Calculated properties

| crystal | symmetry | case | method | remark | result | experiment |
|---|---|---|---|---|---|---|
| tellurobismuthite (bismuth telluride) | - | - | r2SCAN meta-GGA | - | total magnetic moment per atom 0.00 μ_B/atom | - |
| Gd3Pt4Zn4 intermetallic | Immm, orthorhombic | - | r2SCAN meta-GGA | the magnetic order is undecided | total magnetic moment per atom 1.98 μ_B/atom | - |
| RuB4 | Pmmn | - | r2SCAN meta-GGA | - | volume per atom 8.1 A^3/atom | - |
| Sc4BSe3 | R-3m, rhombohedral | - | r2SCAN meta-GGA | - | mass density 4.61 g/cc; formation energy with respect to competing phases 140 meV/atom; cohesive energy Ec 5.19 eV atom⁻¹; DOS(EF) 0.55 per eV per atom | - |
| Sc4PdZn3 intermetallic | P4/mmm, tetragonal | (104)-oriented surface | r2SCAN meta-GGA | on (104), S nearest to Sc, H to Zn | DFT-r2SCAN reaction barrier for H2S dissociation from the adsorbed molecular precursor 0.39 eV; r²SCAN transition state energy for dissociative chemisorption of H2S -0.52 eV | - |
| SrMg9Ag3 | C2/m | (041) surface | r2SCAN meta-GGA | - | γ_surf 0.83 J m-2 | - |
| SrV4O10 | P-1 | - | HSE06 hybrid DFT | - | calculated direct band gap 2.77 eV; mass density 3.89 g/cc; formation energy with respect to competing phases -5 meV/atom | - |
| Ca3Si2P4 | P21/c | Co on Si's site | the study of a defect in HSE06 (with r2SCAN's lattice and size correction) | - | acceptor transition level of the defect above the valence band maximum (HSE06) 0.31 eV; deepest defect energy level above the VBM or below the CBM, whichever is closer (DFT-HSE06) 0.33 eV | - |
| AgCuHgSnSe4 | I-4, tetragonal | (123)-oriented surface | r2SCAN+rVV10 | - | γ_surf 0.50 J m-2 | - |
| sodium strontium gallium arsenide Na3Sr3GaAs4 | P6_3mc, hexagonal | - | DD-r2SCANH with spin-orbit coupling | - | lowest direct band-to-band transition energy minus band gap in DD-r2SCANH 0.00 eV | - |
| IrTe2 | C2/m | - | r2SCAN+rVV10 | - | ΔEf -0.34 eV atom⁻¹ | - |
| FeCrTeO6 | P4_2nm, tetragonal | - | r2SCAN+U | - | maximum atomic magnetic moment μ_max 4.01 μ_B; saturation magnetisation μ_0M_s 0.24 T; energy by which FM order is favored over the best competing order -44 meV per magnetic atom | - |
| thallium fluoride | Pbcm, orthorhombic | - | r2SCAN+rVV10 | - | ΔEf -1.89 eV atom⁻¹ | formation enthalpy -325 kJ/mol (298 K) |
| tetragonal calcium titanate | I4/mcm, tetragonal | - | HSE06 hybrid DFT | - | calculated band gap 3.88 eV | CaTiO3 (perovskite): band gap 3.5 eV (approximate value) |
| BaSi4O9 | P-6c2 | - | an optimally tuned hybrid (PBE-based) | - | tuned fraction of short-range exact exchange 35.7 %; ⟨r²⟩ − ⟨r⟩² of the Wannier function used for tuning 0.82 Å² | - |
| magnesium telluride | F-43m, cubic | Zn(i) | the study of a defect (r2SCAN+rVV10, against HSE06's band edges) | - | defect formation enthalpy at mid-gap EF under the growth conditions most favourable to the defect 1.85 eV; interstitial formation energy at mid-gap (elemental reference) 1.85 eV | - |
| Bi(NS2)8(AsF6)7F6 | C2/m | - | HISS | - | band gap calculated with HISS 3.08 eV | - |
| molybdenum disulfide | P6_3/mmc, hexagonal | Ti(Mo) | the study of a defect (r2SCAN+rVV10, against HSE06's band edges) | - | defect formation enthalpy at mid-gap EF under the growth conditions most favourable to the defect 0.72 eV | - |
| RhSi | P21/c | (100) surface | r2SCAN meta-GGA | - | vacuum work function 5.07 eV | - |
| ScCd3 intermetallic | P6_3/mmc, hexagonal | (10-10)-oriented surface | r2SCAN meta-GGA | - | γ_surf 0.81 J m-2 | - |
| Pt3In2 intermetallic | P6_3/mmc, hexagonal | - | r2SCAN meta-GGA | - | volume per atom 18.9 A^3/atom | - |
| rock-salt CaO | Fm-3m | - | DD-r2SCANH | - | calculated band gap 6.73 eV | band gap 7.0 eV |
| Lu2Mn2O7 | Fd-3m | - | r2SCAN meta-GGA | - | ΔEf -2.93 eV atom⁻¹ | - |
| lithium rhodium carbide Li2Rh2C | P4/mmm, tetragonal | - | r2SCAN+rVV10 | - | ΔEf -0.15 eV atom⁻¹ | - |